Calculated properties

compound & symmetry & functional & result \\
\hline
BaSrYSbO6 & F-43m & DFT-r2SCAN & largest purely electronic Pockels coefficient r_el 0.07 pm/V; optical index n 1.953 \\
SrSn3O4 & P-62c & DFT-r2SCAN & largest purely electronic Pockels coefficient r_el 0.74 pm/V \\
Sb3AsS6 & Cmc21 & r²SCAN and r²SCAN+rVV10 & largest purely electronic Pockels coefficient r_el 2.60 pm/V \\